Compound, Symmetry, Case, Functional, Remark, Result
4H-CSi, No. 186, "pair made of vanadium replacing Si and Cl replacing C, lowest-energy structure taken separately for each charge", hybrid DFT (HSE06), not checked against measurements, "relaxation volume (charge +3, Fermi level at the valence band top) 12.4 Å³; relaxation volume (charge +3, Fermi level at the conduction band bottom) 13.5 Å³; slope of the formation energy with tensile biaxial strain in the (001) plane (charge +3, Fermi level at the valence band top) -541 meV/%; slope of the formation energy with tensile strain under uniaxial stress along [100] (charge +3, Fermi level at the valence band top, minimum over orientations) -216 meV/%; slope of the formation energy with tensile strain under uniaxial stress along [100] (charge +3, Fermi level at the valence band top, maximum over orientations) -211 meV/%"
zinc blende GaSb, No. 216, "Ga vacancy defect (VGa), lowest-energy structure taken separately for each charge", hybrid DFT (HSE06), the spin is unsure; not checked against measurements, "relaxation volume (charge -1, Fermi level at the valence band top) -22.7 Å³; relaxation volume (charge -1, Fermi level at the conduction band bottom) -47.3 Å³; slope of the formation energy with tensile biaxial strain in the (001) plane (charge -1, Fermi level at the valence band top) 88 meV/%; slope of the formation energy with tensile strain under uniaxial stress along [110] (charge -1, Fermi level at the valence band top, minimum over orientations) 20 meV/%; slope of the formation energy with tensile strain under uniaxial stress along [110] (charge -1, Fermi level at the valence band top, maximum over orientations) 66 meV/%"
monoclinic ZrO2, P21/c, "vanadium (V, which isn't a vacancy) on Zr's site, in its lowest form at each charge", DFT (r2SCAN), not checked against measurements, "relaxation volume (charge +1, Fermi level at the valence band top) -3.6 Å³; relaxation volume (charge +1, Fermi level at the conduction band bottom) -3.5 Å³; slope of the formation energy with tensile biaxial strain in the (001) plane (charge +1, Fermi level at the valence band top) 200 meV/%; slope of the formation energy with tensile strain under uniaxial stress along [100] (charge +1, Fermi level at the valence band top) 64 meV/%"
wurtzite AlN, No. 186, "pair made of S replacing N and Ca replacing Al (SN–CaAl), lowest-energy structure taken separately for each charge", DFT (r2SCAN), not checked against measurements, "relaxation volume (charge +1, Fermi level at the valence band top) 23.8 Å³; relaxation volume (charge +1, Fermi level at the conduction band bottom) 30.6 Å³; slope of the formation energy with tensile biaxial strain in the (001) plane (charge +1, Fermi level at the valence band top) -444 meV/%; slope of the formation energy with tensile strain under uniaxial stress along [100] (charge +1, Fermi level at the valence band top, minimum over orientations) -163 meV/%; slope of the formation energy with tensile strain under uniaxial stress along [100] (charge +1, Fermi level at the valence band top, maximum over orientations) -150 meV/%"
NiSi, No. 62, "O interstitial (O_i), alternative low-energy O site with 3 Si neighbours, off-lattice Ni relaxation, 1.17 Å from the closest ideal Ni position", DFT (r2SCAN), "rough, from a coarse k-mesh", relaxation volume 10.9 Å³
beta-Ga2O3, No. 12, "pair made of Fe replacing Ga and F replacing O (FeGa–FO), lowest-energy structure taken separately for each charge", hybrid DFT (HSE06), the pair may not be bound; not checked against measurements, "relaxation volume (charge +2, Fermi level at the valence band top) 0.9 Å³; relaxation volume (charge +2, Fermi level at the conduction band bottom) 15.7 Å³"
Cu2O, Pn-3m, "Cl on O's site next to N on O's site, in its lowest form at each charge", HSEsol, not checked against measurements, "relaxation volume (charge +1, Fermi level at the valence band top) 12.9 Å³; relaxation volume (charge +1, Fermi level at the conduction band bottom) 16.6 Å³"
wurtzite GaN, -, "pair made of a F interstitial and Sc replacing Ga (F_i–Sc_Ga), lowest-energy structure taken separately for each charge", hybrid DFT (HSE06), not checked against measurements, "relaxation volume (charge -1, Fermi level at the valence band top) 13.5 Å³; relaxation volume (charge -1, Fermi level at the conduction band bottom) 7.4 Å³; slope of the formation energy with tensile biaxial strain in the (001) plane (charge -1, Fermi level at the valence band top) -256 meV/%; slope of the formation energy with tensile strain under uniaxial stress along [100] (charge -1, Fermi level at the valence band top, minimum over orientations) -90 meV/%; slope of the formation energy with tensile strain under uniaxial stress along [100] (charge -1, Fermi level at the valence band top, maximum over orientations) -82 meV/%"